1. Rb2CuTaSe4 (Fddd), (010) surface, 17.3 Å film: r2SCAN meta-GGA ionization potential 4.53 eV
2. MgHg4SeTe4 (Imm2), (010) slab, thickness t = 4.6 Å: DFT (PBEsol) ionization potential 5.13 eV
3. Al5As3Sb2 (Imm2), (010) slab, thickness t = 10.4 Å: r2SCAN meta-GGA ionization potential 5.31 eV
4. In2HfO5, (001) slab, approximately 11 Å thick, indexed in the unit cell of the ordered structure: r2SCAN meta-GGA ionization potential 6.32 eV
5. Sc2InGa2N5 (C2/m), (010) slab, thickness t = 9.0 Å: HSE06 hybrid DFT ionization potential 4.72 eV
6. W2SeTe3 (Cm), 2D form, layer number N = 1: r²SCAN+SOC (remark: doubtful) ionization potential 4.48 eV
7. BaHfP2 (R-3m), (11-20) slab, thickness t = 3.9 Å: HSE12 (remark: doubtful: this k-mesh is coarse for a metal) ionization potential 4.32 eV
8. BiSF, oxygen dopant on a sulfur site (O_S) in a sheet, doped with 8.33% oxygen: HSE06 hybrid DFT (remark: doubtful) ionization potential 7.62 eV
9. Ga2TeSe, sheet: HISS ionization potential 6.20 eV
10. SnGe2 (I-4m2), (100) slab, 4.2 Å thick hydrogen-passivated film: HSE12+SOC (remark: doubtful: this k-mesh is coarse for a metal) ionization potential 5.26 eV
11. SrMnTeO6 (P312), (11-20) slab, thickness t = 5.1 Å: r2SCAN meta-GGA ionization potential 6.50 eV
12. CdHgS2 (P-4m2), (100) slab, thickness t = 6.2 Å: r2SCAN meta-GGA ionization potential 5.90 eV
13. CsAuSe3 (C2/c), (001) surface, 14.1 Å film: r²SCAN+SOC ionization potential 5.08 eV
14. AlOCl (aluminum chloride oxide) (Pca21), 2D form, layer number N = 1: r²SCAN+rVV10 ionization potential 8.47 eV
15. MgHgI2 (R-3m), (11-20) slab, thickness t = 8.2 Å: r2SCAN meta-GGA (remark: doubtful: the cells may differ in a second way, such as a distortion that only some of them made, so their differences needn't come from the stated change) ionization potential 5.55 eV
16. InGa2AlO6 (R-3), (11-20) surface, 5.2 Å film: r2SCAN meta-GGA ionization potential 7.37 eV